Simulation summary

rVV10 gives MnCuSe2 [P-4m2] a bulk modulus of 30 GPa.